* Al<sub>4</sub>IrNi<sub>2</sub>Ru in R-3m, #166, (11-20) slab, 6.2-Å-thick slab: MACE-MPA-0 (machine-learned potential) surface formation energy 1.68 J m-2
* K2NiF4-type O<sub>4</sub>Sr<sub>2</sub>V, (001) slab, 6.3-Å-thick slab: rev-vdW-DF2 (remark: doubtful: it includes the strain energy of another functional's geometry) surface formation energy 0.81 J m-2
* N<sub>3</sub>NbZr<sub>3</sub> in Cmcm, #63, (001) slab, 9.2-Å-thick slab: HSE (remark: doubtful: it includes the strain energy of another functional's geometry) surface formation energy 1.66 J m-2
* La5RuTe4 in I4/m, (001) surface, 6.4 Å film: r2SCAN+SOC (remark: doubtful: it includes the strain energy of another functional's geometry) surface formation energy 0.46 J m-2
* NaIBr2 in P63/mmc, (11-20) surface, 11.5 Å film: HSE surface formation energy 0.08 J m-2
* CuMg<sub>4</sub>Zn in I422, #97, (100) slab, 16.4-Å-thick slab: mBEEF (remark: doubtful: it includes the strain energy of another functional's geometry) surface formation energy 1.01 J m-2
* CuFe<sub>2</sub>Hf<sub>3</sub> in P4/mmm, #123, (110) slab, 10.9-Å-thick slab: GGA-PBEsol surface formation energy 2.10 J m-2
* AlAs<sub>3</sub>BGa in Imm2, #44, (100) slab, 9.4-Å-thick slab: MACE-MPA-0 (machine-learned potential) surface formation energy 0.48 J m-2